Simulation summary

HSE06 predicts that Cl on C's site next to vanadium (V, which isn't a vacancy) on Si's site in 4H-SiC (P63mc) (4H polytype, charge +2, spin 1, on the quasi-cubic site of C and the quasi-cubic site of Si, about C3v symmetry, nucleus: V with 4 C at 1.98 to 2.41 Å and 1 Cl at 2.35 Å, part of the defect and with the most spin) (remark: transition-metal guests' couplings missed their lab check; the orbital term is left out, and may be large) has a smallest-magnitude principal value of the ⁵¹V hyperfine tensor of -20.4 MHz, a principal ⁵¹V hyperfine coupling constant of intermediate magnitude of -144 MHz, a ⁵¹V HFC tensor eigenvalue with the largest absolute value of -144 MHz and a ⁵¹V isotropic HFCC (core polarisation only) of -221 MHz.